{"formula": "amorphous Si₃N₄ bearing 4.3 fluorine atoms and 4.3 NH groups per square nanometer", "case": "reaction N-H* + Ru(PhEt)(Et-chd) → N-Ru(Et-chd)(PhEt·H)* (Ru(PhEt)(Et-chd) = (1-ethyl-1,4-cyclohexadiene)(ethylbenzene)ruthenium), 1.16 nm² cell, gas at 10 Pa", "xc": "transition-state theory on rev-vdW-DF2//r2SCAN+rVV10", "remark": "this method missed its lab check on sticking probabilities; a higher saddle may lie on the way; a lower path may exist; crowded by its periodic images; its edge-sharing tetrahedra may be unusually reactive; one patch of a glass that a learned potential made; the slab has a lower form; with estimated vibrations", "log10(k/s⁻¹) from the adsorbed state at 250 °C": -7.0}
{"formula": "GaN(0001), with OH on three in four of the top Ga atoms and H2O on the rest", "case": "reaction Mo(CO)6 → Mo(CO)5* + CO, 1.05 nm² cell", "xc": "optB88-vdW//r2SCAN+rVV10", "remark": "r2SCAN+rVV10 missed its lab check on barriers; the polar slab has an unscreened field; the slab has a lower form", "activation barrier relative to the adsorbed state [eV]": 1.35, "E_TS − E(separated reactants) [eV]": 0.84}
{"formula": "clean Ir(111)", "case": "MoCl5 adsorbed on a full inhibitor layer of aniline (bound by aniline → aniline*; 1.3 per nm²), 1.59 nm² cell", "xc": "r2SCAN+rVV10", "remark": "not checked against measurements", "molecular adsorption energy, E(surface + molecule) − E(surface) − E(molecule) [eV]": -4.45}
{"formula": "amorphous HfO₂ with 6.7 OH/nm²", "case": "reaction HfCl4 → HfCl3* + Cl* at a full inhibitor layer of dichlorodimethylsilane (bound by SiMe2Cl2 + H* → SiC2H6Cl* + HCl; 3.3 per nm²), 1.19 nm² cell", "xc": "r2SCAN+rVV10", "remark": "an unconfirmed saddle; one patch of a glass that a learned potential made", "transition-state Bader charge of the reacting O atom [e]": -1.37, "transition-state Bader charge of the reacting Cl atom [e]": -0.67}
{"formula": "clean (100) surface of TiN", "case": "Mo(CO)6 adsorbed on a full inhibitor layer of butylamine (bound by BuNH2 → C4H10N* + ½ H2; 5.6 per nm²), 1.78 nm² cell", "xc": "optB88-vdW//r2SCAN+rVV10", "remark": "not checked against measurements; its electronic state is in doubt", "molecular adsorption energy, E(surface + molecule) − E(surface) − E(molecule) [eV]": -0.42}
{"formula": "bare Cu(111)", "case": "reaction C4H7O2* + H2O → nPrCOOH + OH* at a full inhibitor layer of butanoic acid (bound by nPrCOOH → C4H7O2* + ½ H2; 6.1 per nm²), 1.48 nm² cell, gas at 10 Pa", "xc": "transition-state theory on rev-vdW-DF2//r2SCAN+rVV10", "remark": "r2SCAN+rVV10 missed its lab check on layers' densities and losses; a higher saddle may lie on the way; a lower path may exist; includes a rearrangement of the surface; may be too slow, as its settled product isn't used", "Arrhenius activation energy for reaction from the adsorbed state (250 °C) [eV]": 1.02, "log10(k/s⁻¹) from the adsorbed state at 250 °C": 3.7}
{"formula": "amorphous SiO2 with 4.1 OH per nm²", "case": "reaction O-H* + AlH3(NMe3) → O-AlH2(NMe3)* + H2 (AlH3(NMe3) = trihydrido(trimethylamine)aluminium) at a full inhibitor layer of (dimethylamino)trimethylsilane (bound by SiMe3(NMe2) + H* → SiC3H9* + C2H7N; 2.8 per nm²), less one molecule per cell,, 1.45 nm² cell, gas at 10 Pa", "xc": "transition-state theory on optB88-vdW//r2SCAN+rVV10", "remark": "not checked against measurements; one patch of a glass that a learned potential made; the slab has a lower form; with estimated vibrations", "log10(k/s⁻¹) from the adsorbed state at 250 °C": 3.2}
{"formula": "disordered RuO₂ on Ru(0001) with an OH density of 3.8 nm⁻² (ruthenium native-oxide model)", "case": "reaction O-H* + HfCpCl3 → O-HfCl3* + CpH (HfCpCl3 = trichloro(cyclopentadienyl)hafnium), 1.57 nm² cell", "xc": "r2SCAN+rVV10", "remark": "not checked against measurements; one patch of a glass that a learned potential made", "ΔE_r for forming the adsorbed products from the non-interacting reactants [eV]": -1.74, "energy of the separated products relative to the separated reactants [eV]": -0.82, "energy of desorption of the volatile product [eV]": 0.91}
{"formula": "clean Rh(111)", "case": "reaction Ru(EtCp)2 → C14H17Ru* + H* (by C-H scission; Ru(EtCp)2 = bis(ethylcyclopentadienyl)ruthenium), 0.99 nm² cell", "xc": "optB88-vdW//r2SCAN+rVV10", "remark": "r2SCAN+rVV10 missed its lab check on barriers; a higher saddle may lie on the way; crowded by its periodic images; its electronic state is in doubt; r2SCAN+rVV10's magnetism here may be an artefact", "E_TS − E(separated reactants) [eV]": -1.37}
{"formula": "clean Ru(0001)", "case": "reaction AlEt3 → AlEt2* + Et* (AlEt3 = triethylaluminium) at a full inhibitor layer of butanethiol (bound by BuSH → C4H9S* + ½ H2; 5.7 per nm²), less one molecule per cell,, 1.57 nm² cell", "xc": "r2SCAN+rVV10", "remark": "not checked against measurements", "ΔE_r for forming the adsorbed products from the non-interacting reactants [eV]": -0.64}
{"formula": "hydroxylated monoclinic ZrO2(-111), with 4.5 bridging OH per nm²", "case": "reaction O-H* + Ru(C6H6)(chd) → O-Ru(C6H6)(chd·H)* (Ru(C6H6)(chd) = (benzene)(1,3-cyclohexadiene)ruthenium), 1.33 nm² cell, gas at 10 Pa", "xc": "transition-state theory on rev-vdW-DF2//r2SCAN+rVV10", "remark": "this method missed its lab check on sticking probabilities; a lower path may exist; the saddle may be that of another motion; with estimated vibrations", "Arrhenius activation energy for reaction from the adsorbed state (250 °C) [eV]": 1.14, "log10(k/s⁻¹) from the adsorbed state at 250 °C": 1.1, "log10 of the reverse rate constant in s⁻¹ at 250 °C": 10.9, "log10 of the forward rate per site in s⁻¹ at 250 °C, ignoring the reverse reaction": -6.5}
{"formula": "distorted cubic TaN(100), bare", "case": "reaction Ru(dmbd)(CO)3 → RuC9H10O3* (in which its C bonds to the surface's N; Ru(dmbd)(CO)3 = tricarbonyl(2,3-dimethylbutadiene)ruthenium), 1.54 nm² cell, gas at 10 Pa", "xc": "transition-state theory on r2SCAN+rVV10", "remark": "this method missed its lab check on sticking probabilities; a structure isn't fully relaxed; includes a rearrangement of the surface; its electronic state is in doubt; the adsorbed molecule has a nearly broken bond; the ideal slab's distortion is peculiar to this cell; the product can fall back, so it assumes a further step that takes 1 s; with estimated vibrations", "log10 of net reaction events per site per second at 150 °C, disregarding competing reactions": -7.0, "log10 of net reaction events per site per second at 250 °C, disregarding competing reactions": -5.5, "log10 of net reaction events per site per second at 350 °C, disregarding competing reactions": -4.5, "log10 of net reaction events per site per second at 450 °C, disregarding competing reactions": -3.8}
{"formula": "Cu₂O(100) with 5.6 μ-OH/nm² (a copper native-oxide model) bearing the O-MoOF₃* product of O-H* + MoOF₄ → O-MoOF₃* + HF", "case": "reaction MoOF3* + H2 → MoHF3(OH)*, 1.43 nm² cell", "xc": "r2SCAN+rVV10", "remark": "the precursor's own reaction is doubtful", "d_TS(H–O) of the bond formed in the reaction [Å]": 1.15, "d_TS(Mo–H) of the bond formed in the reaction [Å]": 1.86, "interatomic H–H distance at the TS for a bond that breaks [Å]": 1.20, "lower limit on the imaginary-mode wavenumber at the TS [cm^-1]": 1246}
{"formula": "amorphous Al2O3 with 7.2 OH per nm²", "case": "H2 adsorbed on a full inhibitor layer of butyl(dimethylamino)dimethylsilane (bound by SiMe2(nBu)(NMe2) + H* → SiC6H15* + C2H7N; 2.7 per nm²), 1.11 nm² cell, gas at 10 Pa", "xc": "transition-state theory on ωB97M-V//r2SCAN+rVV10", "remark": "r2SCAN+rVV10 missed its lab check on layers' densities and losses; one patch of a glass that a learned potential made; the slab has a lower form", "log10 of the equilibrium fractional coverage by the intact molecule at 250 °C, ignoring reactions": -8.7}
{"formula": "clean Mo(110)", "case": "AlCl3 adsorbed on a full inhibitor layer of butanethiol (bound by BuSH → C4H9S* + ½ H2; 5.9 per nm²), 1.54 nm² cell", "xc": "transition-state theory on rev-vdW-DF2//r2SCAN+rVV10", "remark": "not checked against measurements; with estimated vibrations", "base-10 logarithm of the rate constant for desorption of the intact molecule in s⁻¹ at 150 °C": 12.4}
{"formula": "ZnO(0001) (wurtzite, hydroxylated, bridging OH 5.6/nm²)", "case": "reaction O-[C3H9Si]* + MoO2Cl2 → O-MoOCl2(O[C3H9Si])* at a full inhibitor layer of (dimethylamino)trimethylsilane (bound by SiMe3(NMe2) + H* → SiC3H9* + C2H7N; 2.8 per nm²), 1.44 nm² cell", "xc": "rev-vdW-DF2//r2SCAN+rVV10", "remark": "not checked against measurements; other bonds change too; the polar slab has an unscreened field", "ΔE_r for forming the adsorbed products from the non-interacting reactants [eV]": -1.05}